Simulation summary

electron-attachment-induced cleavage of vapor-phase HCS into neutral CH and the atomic sulfur anion; CCSD(T)//ωB97X-D3(BJ) (remark: not checked against measurements); thermochemical reaction threshold ΔE(0 K) 3.90 eV
adsorbed CH3CH(CH3)OH on N/Ti-terminated TiN(100); rev-vdW-DF2 (remark: this method missed its lab check); ΔE_ads (negative for stable adsorption) -0.82 eV; formation energy referenced to gas-phase CH4, H2O and H2 1.31 eV
monoclinic HfO2, substitutional S on the O site, on the O site with 3 Hf neighbours at a mean 2.08 Å, net spin 0 μB at charge +4 and 1 μB at charge +3, in a metastable form at charge +3; r²SCAN (remark: it has rearranged away from the named sites; the same atoms are lower as another defect; one charge is never the lowest (negative U); such values missed their lab check); photoluminescence linewidth at 0 K for recombination of a conduction-band electron with the defect in charge state +4 0.48 eV
zincblende Al0.83Sc0.17N with 2.08% La cation substitution, stress-free, one quasi-random Al39Sc8LaN48 cell; HSE06 on r2SCAN+rVV10 geometries (remark: not checked against measurements); total energy relative to the wurtzite structure 78.8 meV per formula unit
the gas-phase dissociative electron attachment e⁻ + GeMe(NH2) → GeMe + NH2⁻; B2GP-PLYP-D3(BJ)//ωB97X-D3(BJ) (remark: not checked against measurements); thermochemical reaction threshold ΔE(0 K) 3.13 eV
single gas-phase pair of neutral B and Mn atoms, lowest electronic state found, relative to the separate atoms; scalar-relativistic LDA (remark: not checked against measurements); interatomic potential at 0.35 Å 744.4 eV; interatomic potential at 0.4 Å 531.0 eV; interatomic potential at 0.45 Å 390.0 eV; interatomic potential at 0.5 Å 290.2 eV; interatomic potential at 0.6 Å 159.8 eV; interatomic potential at 0.7 Å 87.19 eV
NaLuPd6O8 (Pm-3, No. 200), r2SCAN structure; PBEsol (remark: it has a gap, or nearly one, in some functional, so may be no metal); areal ballistic conductance for transport normal to the (001) plane 0.0949 ×10¹⁵ S/m²; areal ballistic conductance for transport normal to the (110) plane 0.101 ×10¹⁵ S/m²; areal ballistic conductance for transport normal to the (111) plane 0.102 ×10¹⁵ S/m²
non-crystalline InGaZnO4 with 6.9 surface OH groups per square nanometer, reaction O-H* + Hf(NMe2)4 → O-Hf(NMe2)3* + HNMe2 (Hf(NMe2)4 = tetrakis(dimethylamido)hafnium) at a full inhibitor layer of (dimethylamino)trimethylsilane (bound by SiMe3(NMe2) + H* → SiC3H9* + C2H7N; 3.4 per nm²), less one molecule per cell,, 1.16 nm² cell, gas at 10 Pa; transition-state theory on r2SCAN+rVV10 (remark: not checked against measurements; one patch of a glass that a learned potential made; the slab has a lower form; with estimated vibrations); log10 of net reaction events per site per second at 150 °C, disregarding competing reactions -9.3; log10 of net reaction events per site per second at 250 °C, disregarding competing reactions -8.8; log10 of net reaction events per site per second at 350 °C, disregarding competing reactions -8.4